Relaxed structures from a DFT study of TaCl5 adsorbed on Al-terminated Al3Ta(110) precovered with 5.0 C2H5 per nm²

They can include metastable forms and reference structures, such as a clean host or a free molecule. Learned potentials proposed many of the starting structures, and made any amorphous part.

A slab (Al66C14Cl5H35Ta19), relaxed in rev-vdW-DF2 with the first 48 atoms held:
139
Lattice="10.8783 0 0 -2.7196 12.8247 0 0 0 30" pbc="T T F"
Al 1.36 2.138 6
Al 4.079 2.138 6
Al 6.799 2.138 6
Al 9.518 2.138 6
Al -1.36 6.412 6
Al 1.36 6.412 6
Al 4.079 6.412 6
Al 6.799 6.412 6
Al -1.36 10.687 6
Al 1.36 10.687 6
Al 4.079 10.687 6
Al 6.799 10.687 6
Al 0 0 7.36
Ta 2.72 0 7.36
Al 5.439 0 7.36
Ta 8.159 0 7.36
Ta 0 4.275 7.36
Al 2.72 4.275 7.36
Ta 5.439 4.275 7.36
Al 8.159 4.275 7.36
Al 0 8.55 7.36
Ta 2.72 8.55 7.36
Al 5.439 8.55 7.36
Ta 8.159 8.55 7.36
Al 1.36 2.138 8.72
Al 4.079 2.138 8.72
Al 6.799 2.138 8.72
Al 9.518 2.138 8.72
Al -1.36 6.412 8.72
Al 1.36 6.412 8.72
Al 4.079 6.412 8.72
Al 6.799 6.412 8.72
Al -1.36 10.687 8.72
Al 1.36 10.687 8.72
Al 4.079 10.687 8.72
Al 6.799 10.687 8.72
Ta 0 0 10.079
Al 2.72 0 10.079
Ta 5.439 0 10.079
Al 8.159 0 10.079
Al 0 4.275 10.079
Ta 2.72 4.275 10.079
Al 5.439 4.275 10.079
Ta 8.159 4.275 10.079
Ta 0 8.55 10.079
Al 2.72 8.55 10.079
Ta 5.439 8.55 10.079
Al 8.159 8.55 10.079
Al 9.501 2.133 11.341
Al -1.357 6.41 11.362
Al 4.088 6.408 11.371
Al -1.339 10.686 11.365
Al 4.09 10.696 11.364
Al 1.328 2.123 11.47
Al 4.055 2.14 11.462
Al 6.79 2.15 11.478
Al 1.369 6.405 11.496
Al 6.799 6.418 11.492
Al 1.378 10.7 11.498
Al 6.807 10.682 11.482
Ta 8.154 0.007 12.731
Ta -0.054 4.263 12.745
Ta 5.399 4.285 12.729
Ta 8.225 8.549 12.742
Ta 2.786 8.558 12.743
Ta -0.027 12.819 12.725
Al 8.137 12.777 12.941
Al 5.42 0.078 13.044
Al 8.101 4.321 12.972
Al 5.516 8.541 13.024
Al 0.081 8.565 13.02
Al 2.667 4.219 13.055
Al 9.474 2.128 13.926
Al 4.108 10.705 13.949
Al -1.335 6.421 13.95
Al 4.102 6.392 13.951
Al -1.32 10.702 13.954
Al 1.278 2.072 14.269
Al 4.034 2.116 14.288
Al 6.787 2.252 14.302
Al 6.835 10.649 14.331
Al 1.399 10.717 14.336
Al 1.384 6.449 14.352
Al 6.813 6.415 14.359
H 10.428 1.03 15.969
C 0.503 1.584 16.11
C 3.931 2.224 16.317
C 7.324 2.386 16.259
H 8.261 2.972 16.339
C 6.856 10.579 16.349
C 6.947 6.394 16.374
C 1.377 6.526 16.37
C 1.4 10.865 16.352
H 8.264 0.424 16.501
H 1.185 0.814 16.516
H 3.003 4.195 16.488
H 4.764 4.234 16.551
H 0.468 7.088 16.65
H 8.714 7.667 16.648
H 2.789 8.182 16.618
H 7.627 9.838 16.624
H 1.481 11.941 16.594
H 3.055 1.647 16.65
H 4.805 1.681 16.71
H -0.309 3.542 16.669
H 6.59 5.405 16.709
H 1.218 5.503 16.747
H 9.067 5.922 16.676
H 6.208 7.128 16.745
H -0.012 9.217 16.718
H 5.166 9.221 16.683
H 2.308 10.381 16.749
H 7.216 11.554 16.724
H 6.561 3.009 16.754
H 3.523 6.583 16.825
H -0.758 10.83 16.752
H 4.731 10.943 16.759
H 6.552 0.445 16.93
C 3.884 3.649 16.862
C 7.479 1.041 16.969
C 8.324 6.687 16.974
C 2.606 7.171 17.015
C 5.523 10.213 17.007
C 0.158 10.265 17.015
C 0.287 2.723 17.108
H 1.241 3.16 17.435
H 7.744 1.161 18.033
H -0.241 2.375 18.011
H 3.842 3.675 17.966
H 8.313 6.692 18.078
H 2.506 7.256 18.111
H 5.595 10.192 18.109
H 0.236 10.274 18.116
Cl 2.326 0.31 19.249
Cl 7.281 12.697 19.538
Cl 8.438 9.668 19.628
Ta -1.698 11.674 20.436
Cl 0.229 10.629 21.229
Cl -2.314 12.266 22.54

A slab (Al66C14Cl5H35Ta19), relaxed in rev-vdW-DF2 with the first 48 atoms held:
139
Lattice="10.8783 0 0 -2.7196 12.8247 0 0 0 30" pbc="T T F"
Al 1.36 2.138 6
Al 4.079 2.138 6
Al 6.799 2.138 6
Al 9.518 2.138 6
Al -1.36 6.412 6
Al 1.36 6.412 6
Al 4.079 6.412 6
Al 6.799 6.412 6
Al -1.36 10.687 6
Al 1.36 10.687 6
Al 4.079 10.687 6
Al 6.799 10.687 6
Al 0 0 7.36
Ta 2.72 0 7.36
Al 5.439 0 7.36
Ta 8.159 0 7.36
Ta 0 4.275 7.36
Al 2.72 4.275 7.36
Ta 5.439 4.275 7.36
Al 8.159 4.275 7.36
Al 0 8.55 7.36
Ta 2.72 8.55 7.36
Al 5.439 8.55 7.36
Ta 8.159 8.55 7.36
Al 1.36 2.138 8.72
Al 4.079 2.138 8.72
Al 6.799 2.138 8.72
Al 9.518 2.138 8.72
Al -1.36 6.412 8.72
Al 1.36 6.412 8.72
Al 4.079 6.412 8.72
Al 6.799 6.412 8.72
Al -1.36 10.687 8.72
Al 1.36 10.687 8.72
Al 4.079 10.687 8.72
Al 6.799 10.687 8.72
Ta 0 0 10.079
Al 2.72 0 10.079
Ta 5.439 0 10.079
Al 8.159 0 10.079
Al 0 4.275 10.079
Ta 2.72 4.275 10.079
Al 5.439 4.275 10.079
Ta 8.159 4.275 10.079
Ta 0 8.55 10.079
Al 2.72 8.55 10.079
Ta 5.439 8.55 10.079
Al 8.159 8.55 10.079
Al 9.501 2.135 11.339
Al -1.357 6.41 11.362
Al 4.088 6.407 11.371
Al -1.338 10.685 11.364
Al 4.091 10.695 11.365
Al 1.329 2.121 11.476
Al 4.057 2.139 11.46
Al 6.791 2.149 11.476
Al 1.369 6.404 11.497
Al 6.799 6.419 11.49
Al 1.379 10.699 11.498
Al 6.808 10.681 11.484
Ta 8.156 0.005 12.732
Ta -0.053 4.261 12.747
Ta 5.401 4.284 12.728
Ta 8.226 8.547 12.742
Ta 2.786 8.557 12.744
Ta -0.024 12.815 12.722
Al 8.139 12.779 12.949
Al 5.422 0.071 13.041
Al 8.103 4.324 12.963
Al 5.517 8.541 13.023
Al 0.081 8.565 13.02
Al 2.669 4.215 13.061
Al 9.476 2.136 13.918
Al -1.331 6.42 13.95
Al 4.104 6.392 13.951
Al -1.321 10.701 13.953
Al 4.107 10.702 13.951
Al 1.282 2.07 14.289
Al 4.04 2.111 14.278
Al 6.788 2.257 14.293
Al 6.838 10.643 14.339
Al 1.398 10.709 14.343
Al 1.385 6.448 14.351
Al 6.815 6.412 14.357
H 10.565 0.924 15.996
C 0.614 1.514 16.147
C 7.407 2.369 16.231
C 4.016 2.189 16.309
H 8.334 2.975 16.28
H 8.371 0.407 16.357
C 6.969 6.364 16.37
C 1.391 6.498 16.369
C 6.824 10.528 16.36
C 1.353 10.893 16.356
H 1.343 0.772 16.52
H 4.81 4.217 16.512
H 3.05 4.134 16.554
H 9.087 5.871 16.649
H 8.749 7.619 16.642
H 5.122 9.16 16.588
H 7.592 9.781 16.627
H -0.826 10.969 16.627
H 1.517 11.967 16.564
H 3.171 1.587 16.676
H 4.921 1.664 16.652
H 6.61 5.374 16.695
H 1.213 5.468 16.725
H 0.498 7.075 16.669
H 2.805 8.138 16.683
H 4.691 10.878 16.749
H 6.656 2.966 16.776
H -0.281 3.416 16.777
H 3.553 6.532 16.764
H 6.238 7.098 16.759
H -0.13 9.346 16.835
H 2.214 10.353 16.783
H 7.17 11.492 16.774
H 6.7 0.414 16.923
C 7.626 1.012 16.901
C 3.965 3.607 16.87
C 8.353 6.639 16.961
C 2.639 7.101 17.017
C 5.477 10.132 16.971
C 0.054 10.418 17.015
C 0.361 2.614 17.18
H 1.299 3.087 17.505
H 7.972 1.111 17.944
H 3.988 3.625 17.976
H -0.136 2.218 18.082
H 8.352 6.634 18.065
H 2.573 7.11 18.119
H 5.525 10.051 18.071
H 0.053 10.571 18.108
Cl 4.956 0.855 19.491
Cl 2.801 9.752 19.71
Cl 4.963 12.1 20.329
Ta 2.68 11.801 20.709
Cl 0.39 11.494 21.035
Cl 3.006 11.972 22.955

A slab (Al66C14Cl5H35Ta19), relaxed in rev-vdW-DF2 with the first 48 atoms held:
139
Lattice="10.8783 0 0 -2.7196 12.8247 0 0 0 30" pbc="T T F"
Al 1.36 2.138 6
Al 4.079 2.138 6
Al 6.799 2.138 6
Al 9.518 2.138 6
Al -1.36 6.412 6
Al 1.36 6.412 6
Al 4.079 6.412 6
Al 6.799 6.412 6
Al -1.36 10.687 6
Al 1.36 10.687 6
Al 4.079 10.687 6
Al 6.799 10.687 6
Al 0 0 7.36
Ta 2.72 0 7.36
Al 5.439 0 7.36
Ta 8.159 0 7.36
Ta 0 4.275 7.36
Al 2.72 4.275 7.36
Ta 5.439 4.275 7.36
Al 8.159 4.275 7.36
Al 0 8.55 7.36
Ta 2.72 8.55 7.36
Al 5.439 8.55 7.36
Ta 8.159 8.55 7.36
Al 1.36 2.138 8.72
Al 4.079 2.138 8.72
Al 6.799 2.138 8.72
Al 9.518 2.138 8.72
Al -1.36 6.412 8.72
Al 1.36 6.412 8.72
Al 4.079 6.412 8.72
Al 6.799 6.412 8.72
Al -1.36 10.687 8.72
Al 1.36 10.687 8.72
Al 4.079 10.687 8.72
Al 6.799 10.687 8.72
Ta 0 0 10.079
Al 2.72 0 10.079
Ta 5.439 0 10.079
Al 8.159 0 10.079
Al 0 4.275 10.079
Ta 2.72 4.275 10.079
Al 5.439 4.275 10.079
Ta 8.159 4.275 10.079
Ta 0 8.55 10.079
Al 2.72 8.55 10.079
Ta 5.439 8.55 10.079
Al 8.159 8.55 10.079
Al 9.5 2.134 11.339
Al -1.358 6.411 11.363
Al 4.088 6.409 11.37
Al -1.339 10.685 11.365
Al 4.09 10.695 11.364
Al 1.327 2.123 11.47
Al 4.054 2.14 11.461
Al 6.79 2.149 11.477
Al 1.368 6.406 11.497
Al 6.798 6.419 11.492
Al 1.378 10.701 11.5
Al 6.806 10.682 11.484
Ta 8.153 0.006 12.73
Ta -0.055 4.265 12.745
Ta 5.398 4.284 12.726
Ta 8.224 8.549 12.744
Ta 2.785 8.558 12.742
Ta -0.028 12.82 12.726
Al 8.136 12.777 12.944
Al 5.419 0.077 13.049
Al 8.1 4.321 12.969
Al 5.515 8.542 13.028
Al 0.079 8.566 13.015
Al 2.666 4.222 13.052
Al 9.471 2.13 13.922
Al 4.1 6.391 13.95
Al 4.105 10.705 13.95
Al -1.337 6.421 13.951
Al -1.322 10.702 13.955
Al 1.276 2.075 14.268
Al 4.033 2.118 14.286
Al 6.782 2.255 14.298
Al 6.835 10.648 14.342
Al 1.398 10.707 14.343
Al 6.811 6.409 14.358
Al 1.383 6.455 14.354
H 10.429 1.045 15.974
C 0.502 1.602 16.114
C 3.908 2.289 16.312
C 7.335 2.345 16.254
H 8.276 2.923 16.336
H 2.976 4.266 16.328
H 8.204 0.341 16.357
C 6.948 6.342 16.371
C 1.352 6.588 16.37
C 6.825 10.591 16.365
C 1.348 10.894 16.355
H 1.187 0.837 16.523
H 4.731 4.304 16.509
H 0.458 7.191 16.613
H 2.807 8.21 16.581
H 1.494 11.971 16.564
H 3.038 1.711 16.657
H 4.79 1.779 16.732
H -0.319 3.56 16.659
H 6.658 5.321 16.674
H 9.092 5.994 16.671
H 8.635 7.713 16.676
H 5.184 9.165 16.657
H 7.618 9.882 16.663
H 4.674 10.867 16.719
H -0.825 10.976 16.66
H 7.136 11.582 16.742
H 6.583 2.958 16.779
C 3.828 3.738 16.787
H 1.155 5.585 16.783
H 6.161 7.012 16.765
H -0.142 9.339 16.791
H 2.214 10.37 16.791
H 6.539 0.42 16.938
C 7.493 0.974 16.913
H 3.492 6.599 16.858
C 8.303 6.706 16.982
C 2.591 7.219 17.011
C 5.49 10.171 16.988
C 0.055 10.401 17.011
C 0.282 2.748 17.104
H 1.233 3.194 17.429
H 3.71 3.825 17.882
H 7.851 1.046 17.954
H -0.245 2.407 18.012
H 8.289 6.687 18.086
H 2.475 7.347 18.102
H 5.529 10.153 18.092
H 0.078 10.511 18.109
Cl 2.256 0.438 19.227
Cl 5.768 2.512 19.688
Cl 2.531 12.135 19.723
Ta 4.056 1.187 20.431
Cl 2.841 3.117 20.925
Cl 4.15 0.558 22.605

A slab (Al66C14Cl5H35Ta19), relaxed in rev-vdW-DF2 with the first 48 atoms held:
139
Lattice="10.8783 0 0 -2.7196 12.8247 0 0 0 30" pbc="T T F"
Al 1.36 2.138 6
Al 4.079 2.138 6
Al 6.799 2.138 6
Al 9.518 2.138 6
Al -1.36 6.412 6
Al 1.36 6.412 6
Al 4.079 6.412 6
Al 6.799 6.412 6
Al -1.36 10.687 6
Al 1.36 10.687 6
Al 4.079 10.687 6
Al 6.799 10.687 6
Al 0 0 7.36
Ta 2.72 0 7.36
Al 5.439 0 7.36
Ta 8.159 0 7.36
Ta 0 4.275 7.36
Al 2.72 4.275 7.36
Ta 5.439 4.275 7.36
Al 8.159 4.275 7.36
Al 0 8.55 7.36
Ta 2.72 8.55 7.36
Al 5.439 8.55 7.36
Ta 8.159 8.55 7.36
Al 1.36 2.138 8.72
Al 4.079 2.138 8.72
Al 6.799 2.138 8.72
Al 9.518 2.138 8.72
Al -1.36 6.412 8.72
Al 1.36 6.412 8.72
Al 4.079 6.412 8.72
Al 6.799 6.412 8.72
Al -1.36 10.687 8.72
Al 1.36 10.687 8.72
Al 4.079 10.687 8.72
Al 6.799 10.687 8.72
Ta 0 0 10.079
Al 2.72 0 10.079
Ta 5.439 0 10.079
Al 8.159 0 10.079
Al 0 4.275 10.079
Ta 2.72 4.275 10.079
Al 5.439 4.275 10.079
Ta 8.159 4.275 10.079
Ta 0 8.55 10.079
Al 2.72 8.55 10.079
Ta 5.439 8.55 10.079
Al 8.159 8.55 10.079
Al 9.5 2.134 11.339
Al -1.357 6.41 11.361
Al 4.088 6.408 11.371
Al -1.338 10.685 11.364
Al 4.091 10.696 11.365
Al 1.328 2.123 11.474
Al 4.055 2.139 11.463
Al 6.79 2.148 11.478
Al 1.369 6.405 11.499
Al 6.799 6.417 11.488
Al 1.379 10.701 11.498
Al 6.808 10.682 11.484
Ta 8.154 0.007 12.732
Ta -0.053 4.264 12.746
Ta 5.399 4.283 12.728
Ta 8.225 8.546 12.743
Ta 2.786 8.56 12.741
Ta -0.027 12.816 12.723
Al 8.138 12.779 12.948
Al 5.419 0.073 13.046
Al 8.102 4.321 12.964
Al 5.515 8.543 13.024
Al 0.081 8.566 13.013
Al 2.667 4.218 13.066
Al 9.475 2.131 13.92
Al -1.33 6.422 13.948
Al 4.101 6.393 13.95
Al -1.323 10.701 13.953
Al 4.106 10.704 13.951
Al 1.279 2.073 14.282
Al 4.034 2.107 14.29
Al 6.786 2.254 14.305
Al 6.811 6.413 14.343
Al 6.837 10.643 14.335
Al 1.398 10.7 14.343
Al 1.387 6.458 14.36
H 10.483 1.02 15.996
C 0.536 1.607 16.14
C 3.963 2.206 16.322
C 7.364 2.398 16.254
H 8.29 3.005 16.301
H 8.303 0.429 16.439
C 6.984 6.309 16.35
C 1.363 6.632 16.375
C 6.818 10.567 16.354
C 1.349 10.877 16.357
H 2.972 4.149 16.492
H 4.732 4.242 16.528
H 9.09 5.695 16.492
H 1.239 0.873 16.573
H -0.329 3.56 16.642
H 0.527 7.324 16.595
H 2.953 8.124 16.573
H 7.57 9.812 16.646
H -0.752 11.474 16.578
H 1.765 11.876 16.582
H 3.115 1.599 16.673
H 4.864 1.7 16.703
H 6.547 5.343 16.653
H 8.825 7.443 16.722
H 5.122 9.216 16.677
H 4.675 10.938 16.672
H 7.188 11.534 16.742
H 6.605 3.01 16.771
H 1.071 5.661 16.81
H 6.326 7.092 16.771
H -0.47 9.732 16.805
H 2.044 10.14 16.795
C 3.875 3.633 16.858
C 8.395 6.445 16.921
H 3.495 6.463 16.875
H 6.638 0.478 17.021
C 7.572 1.062 16.968
C 2.65 7.161 17.014
C 5.462 10.222 16.976
C -0.039 10.732 16.985
C 0.272 2.761 17.11
H 1.208 3.224 17.452
H 7.932 1.194 18.003
H -0.274 2.422 18.007
H 3.849 3.668 17.962
H 8.428 6.282 18.012
H 2.543 7.314 18.103
H 5.493 10.241 18.079
H -0.028 10.88 18.078
Cl -0.38 8.126 19.563
Cl 6.446 7.848 19.712
Cl 8.297 10.506 19.803
Ta 8.485 8.331 20.632
Cl 8.66 6.112 21.326
Cl 8.519 9.078 22.775
